First-principles data

As2 Be4 P1 Rb1 (space group C2/m) by HSE06 (remark: doubtful: it includes the strain energy of another functional's geometry) -> energy of mixing from RbBe4P3 and RbBe4As3 in the R-3m structure 9.686 meV/atom